Q: What does transition-state theory on ωB97M-V//r2SCAN+rVV10 (no better than guessing on published processes) give for the initial uptake of dichlorobis(cyclopentadienyl)hafnium with no inhibitor on a-Si3N4 [4.3 NH2 + 4.3 NH per nm²] in comparison with a-SiO2 [4.1 OH per nm²] (precursor pressure of 10 Pa) (remark: r2SCAN+rVV10 missed its lab check on sticking probabilities; first steps on ideal surfaces, not a film's selectivity; one patch of a glass that a learned potential made; the reference surface relaxed to a lower form; the slab has a lower form; this approach missed its lab check on selectivity; uptake on SiO2 may be too low)?
A: The log10 of the uptake rate ratio of Si3N4 to SiO2 at 250 °C is -3.3 and the log10 of the uptake rate ratio of Si3N4 to SiO2 at 350 °C is -2.5.